Calculations on a P_Si-B_C pair in 4H-SiC in #186 (4H polytype, charge state 0, C_3v symmetry) with HSE06 at r²SCAN's lattice yield an average distance between the defect P atom and 3 neighboring C atoms of 1.833 Å and a boron–phosphorus bond distance in the defect center of 1.851 Å.